Crystal	Symmetry	Case	Method	Volume [Å³/atom]
Ag₁₆In₁₅PdSe₈Te₂₄	P1, no. 1	-	r2SCAN+rVV10	31.6
Zr36Pb12O11N	P2/m	no spin	DFT-r2SCAN	18.7
Co4GeO8	F-43m	-	DFT-r2SCAN	9.7
Fe₃GeTa₂	P6₃/mmc, no. 194	-	DFT-r2SCAN	13.6